Calculated properties

- L21 SnCuRh2: DFT (r2SCAN) formation energy per atom -0.4 eV/atom
- HfCo2Si2 (I4/mmm): DFT (r2SCAN) 300 K resistivity of 8-nm-wide square nanowires calculated with the r²SCAN functional 16.2 μΩ·cm
- CdAgLuSe3 (No. 44): DFT (r2SCAN) ε∞ (r2SCAN) 8.85
- potassium hexabromotitanate(IV) (K2TiBr6) (No. 225): r²SCAN+rVV10 formation energy per atom -1.7 eV/atom; vs experiment: K2TiBr6 (phase not stated): formation enthalpy = -1.719 eV/atom
- bismuth thiochloride (BiSCl) (No. 62): optB86b-vdW theoretical density 5.72 g cm⁻³, decomposition energy (negative if stable) 19 meV atom⁻¹; vs experiment: density = 6.04 g/cm³ (298 K, X-ray)
- SnHgF6 (No. 148): hybrid DFT (HSE06) theoretical minimum vertical gap between the valence and conduction bands 4.52 eV
- SrNaAs (No. 189): DFT (r2SCAN) (remark: without LO-TO splitting) highest-frequency Γ mode without LO–TO splitting 216 cm-1
- Heusler InPd2Dy: a learned potential, quasi-harmonic to first order, on a structure that the potential relaxed and DFT didn't coefficient of linear thermal expansion parallel to c at 300 K (machine learning force field) 15.3 10⁻⁶/K
- OsTaSb (No. 216): r²SCAN, at 300 K with vibrations phonon-corrected volume V at 300 K from the r2SCAN meta-GGA 19.90 Å³/atom
- CsCl-type CdTm: DFT (r2SCAN) theoretical density 9.46 g cm⁻³, decomposition energy (negative if stable) -65 meV atom⁻¹, D(EF) 0.68 per eV per atom
- MgPbAgF5 (No. 14): DFT (r2SCAN) theoretical minimum vertical gap between the valence and conduction bands 2.48 eV
- ordered WOBr0.5Cl1.5 (No. 8): hybrid DFT (HSE06) Eg (HSE06) 0.00 eV
- potassium calcium bromide (KCaBr3) (No. 63): r²SCAN+rVV10 net magnetic moment μ 0.0 μB/atom
- Pt4B3 (No. 164): DFT (r2SCAN) formation energy per atom -0.1 eV/atom
- CaNbO3 (Pnma): DFT (r2SCAN) (remark: the magnetic order is undecided) largest site-resolved magnetic moment 0.13 Bohr magnetons, magnetic polarization J 0.00 T, abs(P(EF)) 0.0 %, E(lowest non-FM order) − E(FM) -2 meV per magnetic atom
- Mg2B3C (No. 187): DFT (r2SCAN) theoretical density 2.88 g cm⁻³, decomposition energy (negative if stable) 90 meV atom⁻¹, energy of cohesion 5.03 eV/atom, D(EF) 0.12 per eV per atom
- trisodium orthovanadate (Na3VO4) (No. 215): r²SCAN, for one domain at 0 K abs(d33) 0.0 pC/N
- BeTiF6 (Fm-3m): DFT (r2SCAN) volume 12 Å³/atom
- Sn2Pt2NiLi (No. 65): DFT (r2SCAN) net magnetic moment μ 0.0 μB/atom
- LiSi2P3 (Imm2): time-dependent LDA main EELS peak energy (TDDFT) 17.6 eV
- Y2Mg2In (I4/mmm): DFT (r2SCAN) energy width of the hyperbolic regime 0.00 eV, lightness in CIE L*a*b* colour space 81, lowest plasma energy ħω_p over all polarisations 2.92 eV
- AlI3 (R-3): a calculation of effective masses (r²SCAN on HSE06+D3's structure, without spin-orbit coupling) average effective mass of holes 1.33 mₑ, m*_DOS,e 0.81 mₑ, smallest principal value of the conduction-band effective mass tensor 0.72 mₑ, largest principal value of the conduction-band effective mass tensor 1.11 mₑ, splitting between the lowest and next conduction bands at the conduction band minimum 1.47 eV, hole DOS mass 4.30 mₑ
- Y2Li2S3 (No. 166): r²SCAN+rVV10 volume 18 Å³/atom
- SnAgY (No. 186): DFT (r2SCAN) volume 24 Å³/atom
- BiSc(BO3)2 (R-3): DFT (r2SCAN) formation energy per atom -2.6 eV/atom
- Ga9Ni7 (No. 164): a learned potential, at 300 K with vibrations, on a structure that the potential relaxed and DFT didn't MLIP atomic volume at 300 K with phonon contributions 13.28 Å³/atom
- ZnBePt3Li (No. 156): DFT (r2SCAN) theoretical E_gap 0.0 eV
- alpha-lithamide: DFT (r2SCAN) formation energy per atom -0.6 eV/atom; vs experiment: formation enthalpy = -179.5 kJ/mol (single crystal, 298 K)
- GaZnLi2 (No. 166): r²SCAN+rVV10 plasma frequency anisotropy ωp,mid/ωp,max along the principal axes 1
- PbFCl-type calcium hydride chloride (No. 129): G0W0 from r²SCAN (without spin-orbit coupling, for such light atoms) theoretical spin-orbit-corrected G0W0 minimum direct gap 6.40 eV, smallest vertical gap minus band gap by single-shot GW including spin-orbit effects 0.00 eV
- ReInNa2O6 (No. 14), temperature: 300: Boltzmann equation in PET-MAD, on a structure that the potential relaxed and DFT didn't wave-like tunneling fraction of κL at 300 K from the Boltzmann transport equation with a machine learning potential 16 %, four-phonon scattering rate normalized to the total rate for heat-carrying phonons at 300 K (BTE with MLP force constants) 10 %, phonon mean free path at which the normalized cumulative κL reaches 0.5 (BTE with an MLFF, T = 300 K) 10.3 nm
- HfTiZn2Al4 (P4/mmm): DFT (r2SCAN) resistivity ρ at 300 K 7 μΩ·cm